Simulation summary

With r2SCAN, we obtain for S at a Σ = 11 (113)[1-10] symmetric tilt GB in body-centred cubic Mo (lowest-energy site, one solute atom per 0.99 nm²) a nearest Mo neighbor distance of the S solute of 2.35 Å, a net Bader charge of the S solute of -1.29 e and a site volume of the S solute from Voronoi tessellation of 12.3 Å3.